Computed values

PBE0-D3(BJ)/SMD//B3LYP-D4 gives the cleavage of the Sn–O bond by HF in water for the Sn(OH)F2-OSn(OH)3 cluster model of SnO2 (3 further explicit waters, etchant at 1 mol/L, a path on which the metal first binds the new group) (remark: this method missed its lab check; the change with temperature is unreliable; the metal has fewer neighbors than in many solids, so may react far more easily than its film; the metal may hold too few waters; ωB97M-V's barriers on metals are below measured ones; forms with a further bridge, which can be much lower, were left out) a per-bond log10 TST rate (rate in s⁻¹) for 1 M etchant at T = 80 °C of 4.0. LC-ωPBE-D3(BJ)/SMD//B3LYP-D4 gives the wet-etch step in which aqueous F⁻ breaks the Ge-Sn bond of the GeSn cluster model GeH2(OH)-SnH3 (3 further explicit waters, etchant at 1 mol/L, direct path with no adduct) (remark: this method missed its lab check) a per-bond log10 TST rate (rate in s⁻¹) for 1 M etchant at T = 25 °C of -10.8. r²SCAN-D4/SMD//B3LYP-D4 gives the oxidation of Si(OH)3-H at the Si-H bond by aqueous H2O2 in the presence of HCl (3 further explicit waters, etchant at 1 mol/L, its parts already together, multistep oxidation) (remark: this method missed its lab check; the change with temperature is unreliable) a decadic logarithm of the Eyring–Polanyi rate per bond in s⁻¹ at 80 °C with the pre-formed etchant complex at 1 mol dm⁻³ of 1.9. LC-ωPBE-D3(BJ)/SMD//B3LYP-D4 predicts that Si–O bond cleavage in SiF3-OTi(OH)3 (titanium silicate cluster model) by HF in aqueous solution (3 further explicit waters, etchant at 1 mol/L, associative path) (remark: this method missed its lab check; the change with temperature is unreliable; the metal has fewer neighbors than in many solids, so may react far more easily than its film; the metal may hold too few waters; forms with a further bridge, which can be much lower, were left out) has a per-bond log10 TST rate (rate in s⁻¹) for 1 M etchant at T = 80 °C of 6.8.